* AgCu4Ti [F-43m], neutral silver-on-copper antisite (AgCu), 24-atom supercell, elemental reference states: r2SCAN meta-GGA formation energy 0.85 eV
* pyrite-type N2Si, cadmium atom occupying a silicon lattice site (CdSi), 6.25% Cd doping: HSE06 hybrid DFT calculated largest spacing between adjacent energy levels near the Fermi level 4.697 eV, calculated energy separation between the highest filled and lowest empty states 1.044 eV, total magnetic moment per cell 2 μ_B, largest local spin magnetic moment μ_spin 0.262 μ_B